According to LAK on r²SCAN geometries, an In atom (bonded to 6 O; 2.80 Å from the defect) at interstitial H (charge -1; as H on metal; nearest metals In at 1.8 Å, In at 2.1 Å, In at 2.8 Å, In at 3.1 Å and In at 3.2 Å) in amorphous In-Zn oxide (In:Zn = 5:1) (remark: such values missed their lab check, which had only other elements; a learned potential made the glass; usually not the lowest form at this charge) has a ¹¹⁵In nuclear quadrupole coupling constant (C_Q) of 169 MHz.